Simulation summary

r²SCAN+rVV10 predicts that tetragonal FrNa2SbS4 (I-42m) has a field gradient Vzz (Sb) of -0.41 ×10²¹ V/m², a field gradient's asymmetry (Sb) of 0.00, a quadrupole coupling size (Sb) of 5.34 MHz, a highest NQR line (Sb) of 1.60 MHz, a field gradient Vzz (S) of 19.3 ×10²¹ V/m² and a field gradient's asymmetry (S) of 0.12. DFT (r2SCAN) gives monoclinic Mg8Sn2Bi (C2/m) an absorption of a small sphere in water (400 to 700 nm) of 9.6 μm²/μm³ and an absorption of a small sphere in water (700 to 1350 nm) of 3.4 μm²/μm³.